formula; system; functional; remark; result
a 5-atom Bi cluster on monolayer 1T-PtSe2; lowest form found, unreacted with the surface; rev-vdW-DF2; the same calculation in r2SCAN+rVV10 missed its lab check; "Eb = [n E_adatom/slab − E_cluster/slab − (n − 1) E_slab]/n 1.52 eV; E_detach (one atom to an isolated adatom) 1.28 eV; binding energy per atom relative to free atoms (positive = bound) 2.37 eV; energy cost of dividing into two surface-bound clusters with 3 and 2 atoms 1.80 eV"
Sn_n cluster (n = 3) adsorbed on a 1T-phase SnS2 monolayer; lowest-energy structure found, unreacted with the surface; DFT (PBEsol); the same calculation in r2SCAN+rVV10 missed its lab check; "Eb = [n E_adatom/slab − E_cluster/slab − (n − 1) E_slab]/n 0.01 eV; E_detach (one atom to an isolated adatom) 0.20 eV"
a 5-atom Fe cluster on hydroxylated monoclinic HfO2(-111), with 2.3 terminal OH and 2.3 bridging OH per nm²; lowest form found, unreacted with the surface; r2SCAN+rVV10; "this method missed its lab check; rests on an intact structure that is metastable against reacting with the surface"; "Eb = [n E_adatom/slab − E_cluster/slab − (n − 1) E_slab]/n 0.93 eV; E_detach (one atom to an isolated adatom) 1.73 eV; ΔE per atom relative to bulk metal 1.87 eV; binding energy per atom relative to free atoms (positive = bound) 3.02 eV; energy cost of dividing into two surface-bound clusters with 3 and 2 atoms 1.85 eV"
a 2-atom Re cluster on bare cubic TaN(100), distorted; lowest form found, unreacted with the surface; RPBE; "the same calculation in r2SCAN+rVV10 missed its lab check; rests on an intact structure that is metastable against reacting with the surface; a soft, vacancy-free slab, unlike the real crystal"; "Eb = [n E_adatom/slab − E_cluster/slab − (n − 1) E_slab]/n 0.68 eV; E_detach (one atom to an isolated adatom) 1.37 eV; ΔE per atom relative to bulk metal 2.85 eV; binding energy per atom relative to free atoms (positive = bound) 4.19 eV"
6-atom Mg cluster on Si(100)-(2×1):H with one H on each dimer atom; lowest-energy structure found, unreacted with the surface; DFT (PBEsol); "the same calculation in r2SCAN+rVV10 missed its lab check; the intact adatom is only metastable; a larger cell may hold a lower, longer shape; rests on an intact structure that is metastable against reacting with the surface"; "Eb = [n E_adatom/slab − E_cluster/slab − (n − 1) E_slab]/n 0.24 eV; E_detach (one atom to an isolated adatom) 0.11 eV"
4-atom Mn nucleus on a Cu(100) substrate; lowest-energy structure found, unreacted with the surface; DFT (PBEsol); the same calculation in r2SCAN+rVV10 missed its lab check; "Eb = [n E_adatom/slab − E_cluster/slab − (n − 1) E_slab]/n 0.44 eV; E_detach (one atom to an isolated adatom) 0.80 eV; binding energy per atom relative to free atoms (positive = bound) 3.48 eV; energy cost of dividing into two surface-bound clusters with 2 and 2 atoms 0.88 eV"
a 4-atom Nb cluster on bare MgO(100); lowest form found, unreacted with the surface; r2SCAN+rVV10; this method missed its lab check; "Eb = [n E_adatom/slab − E_cluster/slab − (n − 1) E_slab]/n 2.44 eV; E_detach (one atom to an isolated adatom) 4.26 eV; ΔE per atom relative to bulk metal 2.66 eV; binding energy per atom relative to free atoms (positive = bound) 4.10 eV; energy cost of dividing into two surface-bound clusters with 2 and 2 atoms 3.61 eV"
a 6-atom Sb cluster on bare β-Si3N4(0001); lowest form found, unreacted with the surface; r2SCAN+rVV10; "this method missed its lab check; a larger cell may hold a lower, longer shape; the surface is metastable, as it has a lower form; the flat form isn't level"; "Eb = [n E_adatom/slab − E_cluster/slab − (n − 1) E_slab]/n 0.56 eV; E_detach (one atom to an isolated adatom) 0.33 eV; binding energy per atom relative to free atoms (positive = bound) 3.63 eV; energy cost of dividing into two surface-bound clusters with 4 and 2 atoms -1.60 eV"